monoclinic YRuO4 [No. 14] by PBEsol → lowest optical phonon at the zone centre (negative if imaginary) 58.50 cm⁻¹
tetragonal Ca3Pd2Au [No. 123] by PET-MAD-S 1.6 (machine-learned potential) → lowest optical phonon at the zone centre (negative if imaginary) 53.75 cm⁻¹
tetragonal LaCuNiGe2 [No. 119] by PET-OMat-S (machine-learned potential) → lowest optical phonon at the zone centre (negative if imaginary) 58.01 cm⁻¹
trigonal AuCuSn2 [No. 164] by PBEsol → lowest optical phonon at the zone centre (negative if imaginary) 35.34 cm⁻¹
monoclinic Y2NiGe [No. 11] by PBEsol → lowest optical phonon at the zone centre (negative if imaginary) 83.16 cm⁻¹
tetragonal LaSc5Zn4 [No. 123] by MACE-MPA-0 (machine-learned potential) → lowest optical phonon at the zone centre (negative if imaginary) 43.58 cm⁻¹
tetragonal SrPdZnSn2 [No. 129] by MACE-MPA-0 (machine-learned potential) → lowest optical phonon at the zone centre (negative if imaginary) 26.36 cm⁻¹
rhombohedral Mn3Sn2 [No. 166] by PBEsol (remark: not the ground state) → lowest optical phonon at the zone centre (negative if imaginary) 95.53 cm⁻¹